Holes in Ba2CaB6O12 [R-3] was studied in HSE06+SOC, where its highest power factor over relaxation time (300 K) equals 17 ×10¹⁰ W/(m K² s), its highest power factor over relaxation time (600 K) equals 18 ×10¹⁰ W/(m K² s) and its highest power factor over relaxation time (900 K) equals 18 ×10¹⁰ W/(m K² s).